DFT results

When Lu substituting for Ba in double perovskite Ba₂CdReO₆ (1 in every 8 substituted) is calculated with optB88-vdW, the density of states within about 0.4 eV of the Fermi level is 0.413 states/eV per atom, the spin polarisation near the Fermi level is 59.15 %, the net spin moment of the cell is 5.044 μB and the largest spin moment on one atom is 0.908 μB.
When Mo substituting for W (next to 12 V and 2 W) in V₁₃W₃ (space group Amm2) (1 in every 6 substituted) is calculated with r2SCAN+SOC, the density of states within about 0.4 eV of the Fermi level is 1.356 states/eV per atom.
We ran DFT-r2SCAN on Ag₄Cu₂Ni₃ (space group Cm) and found that its density of states within about 0.4 eV of the Fermi level is 0.754 states/eV per atom, its spin polarisation near the Fermi level is -38.96 %, its largest spin moment on one atom is 0.451 μB and its energy of mixing from Ag4Cu5 and Ag4Ni5 in the C2/m structure is 24.27 meV/atom.
When Ag substituting for Bi in Ti6NbBi (space group Amm2) (1 in 4) is calculated with r2SCAN+SOC, the density of states within about 0.4 eV of the Fermi level is 1.187 states/eV per atom.